DFT results

When the (110) face of Mg₃Ir₂Ag (P4/mmm) (film 9.0 angstroms in thickness) is calculated with optB88-vdW, the density of states N(E) averaged over approximately EF ± 0.2 eV is 0.477 states/eV per atom.
When a neutral O interstitial in VGe2 (I4/mmm) (27-atom cell, V-rich) is calculated with GGA-PBEsol, the formation energy is 1.83 eV.
When a neutral palladium-on-selenium antisite (Pd(Se)) in YPd₃Se₄ (Pm-3n) (32 atoms per supercell, pure elements as reference) is calculated with HSE (remark: doubtful: it includes the strain energy of another functional's geometry), the formation energy is 2.12 eV.
When neutral oxygen at an interstitial site (Oᵢ) in Mg₅Ta₃N₈ (R-3m) (32 atoms per supercell, pure elements as reference) is calculated with DFT-LDA (remark: doubtful: it includes the strain energy of another functional's geometry), the formation energy is 0.22 eV.
We ran HSE on a neutral arsenic vacancy defect (v(As)) (site 3 of 3) in In₄Ga₂As₃Sb₃ (Pm) (24-atom supercell) and found that its density of states N(E) averaged over approximately EF ± 0.4 eV is 0.123 states/eV per atom.
When SrMgAlSn₂ (I-4m2) is calculated with r²SCAN, the cell parameter a is 4.535 Å and the c lattice constant is 13.19 Å.
We ran r²SCAN on a neutral copper vacancy defect (v(Cu)) (next to 4 Cu, 4 Pd and 4 Pt) in Pt₂PdCu₃ (P4/mmm) (54-atom supercell) and found that its density of states N(E) averaged over approximately EF ± 0.4 eV is 0.995 states/eV per atom.
When the (100) face of Ga₂STe₂ (Imm2) (film 6.2 angstroms in thickness) is calculated with HSEsol+SOC, the computed minimum direct energy gap is 2.184 eV.
We ran HSE on a neutral Pd vacancy (site 2 of 5) in ZrTiPd14 (P4/mmm) (32-atom cell) and found that its density of states N(E) averaged over approximately EF ± 0.4 eV is 0.629 states/eV per atom.
We ran SCAN+rVV10 on Hf₃Zr₂C₃N₂ (Cm) (remark: doubtful: the k-mesh, or the interpolation on it, may be too coarse) and found that its density of states N(E) averaged over approximately EF ± 0.4 eV is 0.209 states/eV per atom.
We ran PBEsol+D3 on Cl substituting for O in SrHOBr (P63mc) (1 in 8) (remark: doubtful: differences from other cells or methods may come from unequal k-meshes, smearings or other settings) and found that its largest single-site spin moment (m_max) is 0.216 Bohr magnetons.
We ran r2SCAN+D3(BJ) on Zr₃TaSe₈ (R-3m) and found that its V/N is 25.1 A^3/atom.
We ran r²SCAN on a neutral antimony-on-arsenic antisite (Sb(As)) in In₄PAs₂Sb (P-42m) (32-atom supercell) and found that its average outward relaxation of the first-neighbor shell around the defect is 0.135 Å and its largest atomic shift in the host crystal is 0.135 Å.
When the (110) face of CrTi₂Te₄ (C2/m) (film 10.8 angstroms in thickness) is calculated with DFT-LDA, the density of states N(E) averaged over approximately EF ± 0.2 eV is 0.713 states/eV per atom, the spin polarization around the Fermi energy is 17.92 % and the largest single-site spin moment (m_max) is 3.395 Bohr magnetons.
When Tl₆Cd₂BiSb (Pm) is calculated with HSE, the computed band gap Eg is 0.00 eV.
We ran GGA-PBEsol on a substitutional zirconium impurity at the strontium site (Zr(Sr)) (next to 3 Mg and 9 Sr) in Sr₅Mg (R32) (sublattice concentration 1/20) and found that its energy of substitution is 2.11 eV.
We ran HSE on a slab model of the (110) surface of MoO₂ (molybdenum(IV) oxide) (~10 Å thick, outermost O replaced by Se) and found that its computed band gap Eg is 0.00 eV.
When Mo₂Ni₁₁PdZn₂ (I4/mmm) is calculated with r²SCAN, the enthalpy of formation is -0.07 eV per atom.
We ran MS-B86bl on a slab model of the (100) surface of TiPd (slab thickness of about 11 Å) and found that its density of states N(E) averaged over approximately EF ± 0.2 eV is 1.182 states/eV per atom.
When Ge substituting for As in InAl2As2Sb (I-4m2) (1 in 10) is calculated with AM05 (remark: doubtful: it includes the strain energy of another functional's geometry), the energy of substitution is 1.30 eV.
We ran DD-RSH-CAM on a substitutional aluminum impurity at the indium site (Al(In)) (site 3 of 5) in ordered In₀.₆₂₅Ga₀.₃₇₅N (Pm) (sublattice concentration 1/10) and found that its computed width of the largest electronic gap close to EF is 1.608 eV and its computed E_LUMO − E_HOMO is 1.608 eV.
We ran GGA-PBEsol on the (101) surface of PdTl2 (I4/mcm) (4.4 Å film) and found that its surface energy σ is 0.67 J m-2.
When a neutral As-on-Ni antisite in Mg2Ni3As (R-3m) (24-atom cell) is calculated with DFT-LDA, the density of states N(E) averaged over approximately EF ± 0.4 eV is 0.471 states/eV per atom.
We ran BEEF-vdW on a substitutional hafnium impurity at the neptunium site (Hf(Np)) in NaCl-type neptunium mononitride (sublattice concentration 1/16) (remark: doubtful: it includes the strain energy of another functional's geometry) and found that its energy of substitution is -1.01 eV.